First-principles data

According to PBEsol, the γ-CuCl(110) surface (thickness t = 5.6 Å) has a calculated bandgap of 1.43 eV. In experiments on bulk CuCl (F-43m), the band gap is 3.4 eV (0 K).